First-principles data

Crystal, Space group, System, Functional, Result
tetragonal MgGeBi2, No. 129, -, r2SCAN+rVV10, theoretical density 8.06 g cm⁻³; decomposition energy (negative if stable) 160 meV/atom; atomisation energy per atom 2.71 eV per atom; density of states at the Fermi level 0.39 per eV per atom
C3O2, I-4m2, no spin, r2SCAN+rVV10, theoretical density 3.24 g cm⁻³; atomisation energy per atom 6.03 eV per atom